Task: estimate the DFT (r2SCAN) result for Cu3AuH(111) surface in Pm-3m.
Answer: E_vac − EF 4.83 eV

Task: estimate the r2SCAN+rVV10 result for the (211) surface of Na2Ni3Ge5 in Ibam (no spin).
Answer: E_vac − EF 3.95 eV

Q: What does DFT (r2SCAN) give for Co3Be2Al(11-22) surface in P-3m1 (non-spin-polarized)?
A: The E_vac − EF is 4.46 eV.

Q: What does DFT (r2SCAN) give for RbMo2HgSb5(001) surface in I4/mcm?
A: The E_vac − EF is 2.71 eV.

Task: estimate the DFT (r2SCAN) result for PrCoGe2(010) surface in Cmcm.
Answer: E_vac − EF 4.43 eV

Task: estimate the DFT (r2SCAN) result for Ta6WFe6(10-14) surface in R-3m.
Answer: E_vac − EF 4.01 eV

Q: What does DFT (r2SCAN) give for HfTa2N5(041) surface in Cmcm?
A: The E_vac − EF is 3.93 eV.

Q: What does r2SCAN+rVV10 give for Na5Bi6Te12(0001) surface in R-3m?
A: The E_vac − EF is 5.80 eV.